Simulation summary

Formula; Space group; Method; Width of hyperbolic range [eV]; Mean interband ε2 from 800 to 2500 nm
SrY4Rh5; P4/mmm; DFT-r2SCAN; 0.00; 29
Sc3NiPd; P21/m; DFT-r2SCAN; 0.00; 33